Compound & Case & Method & Remark & Result \\
\hline
α-cristobalite SiO$_{2}$(101) surface with 4.9 single silanol groups per nm² & N atom (in C6H17N3Zr; bonded to 2 C and Zr; one of 2 alike) of the adsorbed product of the step O-Zr(NMe2)3* + O → O-Zr(NMe2)2(NMeCH2)* + OH (earlier: Zr(NMe2)4 binds at O-H and loses NMe2 as HNMe2), coverage 0.61 per nm² & r2SCAN ΔSCF on r2SCAN+rVV10 geometries & not checked against measurements; the product may have lower forms & core-level N 1s binding-energy shift (relative to N bonded to 2 C and Zr in gaseous Zr(NMe2)4) -0.15 eV; initial-state part of the N 1s shift (relative to N bonded to 2 C and Zr in gaseous Zr(NMe2)4) 0.48 eV; final-state (screening) part of the N 1s shift (relative to N bonded to 2 C and Zr in gaseous Zr(NMe2)4) -0.63 eV \\
hydroxylated monoclinic HfO2(-111), with 2.3 terminal OH, 2.3 bridging OH and 2.3 H2O per nm² & N atom (in C6H18N3Zr; bonded to 2 C and Zr, and to Hf of the surface) of the adsorbed product of the step O-H* + Zr(NMe2)4 → O-Zr(NMe2)3* + HNMe2, coverage 0.76 per nm² & HSE06 ΔSCF on r2SCAN+rVV10 geometries & not checked against measurements; the product may have lower forms & core-level N 1s binding-energy shift (relative to N bonded to 2 C and Zr in gaseous Zr(NMe2)4) 0.30 eV \\